| crystal | case | functional | remark | result |
|---|---|---|---|---|
| gaseous trimethyl(methylcyclopentadienyl)platinum (Pt(MeCp)Me3) | C atom (bonded to 3 C and Pt), isolated molecule | HSE06 ΔSCF on r2SCAN+rVV10 geometries | its lab check passed, but lacked some of these elements | C 1s binding energy (referenced to the vacuum level, calibrated to one measured line) 290.64 eV; C 1s CLS relative to C coordinated to 4 H in an isolated CH$_{4}$ molecule -0.20 eV |
| bare Ir(111) surface | C atom (bonded to 3 C, and to Ir of the surface) of intact adsorbed (1,3-cyclohexadiene)(methylcyclopentadienyl)iridium, coverage 0.98 per nm² | PBEsol ΔSCF on r2SCAN+rVV10 geometries | its lab check passed, but had no case like this; partly dissociated, with a bond stretched by over 18% | C 1s BE (vs. E$_{F}$, one-point calibration to experiment) 284.67 eV |
| OH- and H-passivated Si(100)-2×1 (one of each per dimer, OH lining one side of the row and H the other) | C atom (in C5H2F6O2; bonded to H and 2 C) of reacted hexafluoroacetylacetone (enol) (inserted into a surface Si-Si bond), coverage 0.85 per nm² | HSE06 ΔSCF on r2SCAN+rVV10 geometries | its lab check passed, but had no case like this; other products may be lower | E$_{B}$(C 1s) (adsorbate-free surface E$_{vac}$ = 0, calibrated to one experimental line) 289.45 eV |
| pristine TiN (100) facet | C atom (in C9H24HfN3; bonded to 2 H, N and C; one of 3 alike) of the adsorbed product of the step Hf(NEtMe)4 → Hf(NEtMe)3* + NEtMe*, coverage 0.86 per nm² | RPBE ΔSCF on r2SCAN+rVV10 geometries | its lab check passed, but had no case like this; the product may have lower forms; the hole is probably overscreened in this small cell | C 1s BE (vs. E$_{F}$, one-point calibration to experiment) 286.64 eV |
| hydroxylated monoclinic HfO2(-111), with 2.3 terminal OH and 2.3 bridging OH per nm² | C atom (bonded to 3 F and C) of intact adsorbed CF3COOH, coverage 0.76 per nm² | PBEsol ΔSCF on r2SCAN+rVV10 geometries | its lab check passed, but had no case like this; at best metastable, as a reacted form is lower; a bond of the surface opens | E$_{B}$(C 1s) (adsorbate-free surface E$_{vac}$ = 0, calibrated to one experimental line) 296.66 eV |
| (101) face of alpha-cristobalite SiO$_{2}$ carrying 4.9 hydroxyls per square nanometre as single silanols | C atom (in C4H12NSi; bonded to 3 H and C; one of 3 alike) of the adsorbed product of the step O-H* + SiH2(NHtBu)2 → O-SiH2(NHtBu)* + tBuNH2, coverage 0.61 per nm² | r2SCAN ΔSCF on r2SCAN+rVV10 geometries | its lab check passed, but had no case like this; the product may have lower forms | E$_{B}$(C 1s) (adsorbate-free surface E$_{vac}$ = 0, calibrated to one experimental line) 290.29 eV |
| bare m-ZrO$_{2}$($\bar{1}$11) surface | C atom (in C5HF6O2; bonded to H and 2 C) of reacted hexafluoroacetylacetone (enol) (split into C5HF6O2 (on Zr) and H (on O)), coverage 0.75 per nm² | PBEsol ΔSCF on r2SCAN+rVV10 geometries | its lab check passed, but had no case like this; other products may be lower | E$_{B}$(C 1s) (adsorbate-free surface E$_{vac}$ = 0, calibrated to one experimental line) 290.31 eV |
| bare Ru(0001) surface | C atom (bonded to H, 2 C and Ru, and to 2 Ru of the surface) of intact adsorbed (benzene)(1,3-cyclohexadiene)ruthenium, coverage 0.99 per nm² | RPBE ΔSCF on r2SCAN+rVV10 geometries | its lab check passed, but had no case like this; partly dissociated, with a bond stretched by over 18%; at best metastable, as a reacted form is lower | C 1s BE (vs. E$_{F}$, one-point calibration to experiment) 284.70 eV |